r²SCAN gives orthorhombic Y$_2$RuSn$_2$ (space group #72) a principal component of the electric field gradient at the tin site of -15.4 ×10²¹ V/m² and a Sn quadrupolar asymmetry parameter η$_Q$ of 0.36. r2SCAN+U predicts that trigonal KLiNpBr$_6$ (space group #163) has a principal component of the electric field gradient at the potassium site of -0.50 ×10²¹ V/m², a K quadrupolar asymmetry parameter η$_Q$ of 0.00, a K quadrupolar coupling constant C$_Q$ (absolute value) of 0.723 MHz, a highest K NQR frequency of 0.361 MHz, a principal component of the electric field gradient at the lithium site of 0.00 ×10²¹ V/m² and a principal component of the electric field gradient at the bromine site of 10.8 ×10²¹ V/m².